First-principles data

formula, system, theory, remark, Arrhenius desorption activation energy of the intact molecule at 250 °C [eV], common logarithm of k_des in s⁻¹ for the molecularly adsorbed species leaving intact at 150 °C, common logarithm of k_des in s⁻¹ for the molecularly adsorbed species leaving intact at 250 °C, common logarithm of k_des in s⁻¹ for the molecularly adsorbed species leaving intact at 350 °C
amorphous HfO2 surface with an OH density of 6.7 nm⁻², "tetraisopropoxohafnium adsorbed on a full inhibitor layer of (dimethylamino)trimethylsilane (bound by SiMe3(NMe2) + H* → SiC3H9* + C2H7N; 2.5 per nm²), 1.19 nm² periodic slab model", transition-state theory on HSE06-D3(BJ)//r²SCAN+rVV10, not checked against measurements; crowded by its periodic images; one patch of a glass that a learned potential made; with estimated vibrations, 1.07, 7.1, 9.6, 11.2